Computed values

interstitial oxygen near the interface between amorphous HfO2 and the underlying amorphous In3GaZn2O8, 1.0 Å into the amorphous HfO2 from interface 1, bonded to 1 In + 2 O at charge +2, bonded to 1 Hf + 1 In + 1 Zn at charge -2 / HSE06 hybrid DFT (remark: one site in one model; one charge is only metastable; the glass itself may hold the carrier; this method missed its lab check) / (+2/+1) charge transition level above the a-In3GaZn2O8 VBM -0.47 eV / EC − Et (+2/+1, a-In3GaZn2O8) 2.74 eV / (+2/+1) charge transition level above the a-HfO2 VBM -0.05 eV / EC − Et (+2/+1, a-HfO2) 5.60 eV
V_O with added H near the a-Al2O3/a-In3GaZn2O8 interface, 0.4 angstroms inside the In3GaZn2O8 (amorphous) from interface 1 / TASK (remark: one site in one model; the glass itself may hold the carrier; the passivant doesn't stay bonded at the defect; its depth differs with its charge; the same calculation in HSE06 missed its lab check) / (+3/+1) charge transition level above the a-In3GaZn2O8 VBM 1.54 eV